First-principles data

* Zr3Al (space group Pm-3m), O interstitial defect: DFT-r2SCAN (remark: not checked against measurements) E_f − E_f,min for O sites, Zr-rich limit bounded by zero native defect formation energy 0.00 eV, E_f − E_f,min for O sites, Al-rich limit bounded by zero native defect formation energy 0.00 eV, defect formation energy relative to the lowest-energy O site, with chemical potentials halfway between their extremes 0.00 eV